DFT results

1. BaSrSi (Pnma), (100) surface, 12.6 Å film: HISS+SOC (remark: doubtful: it includes the strain energy of another functional's geometry) surface formation energy 0.52 J/m2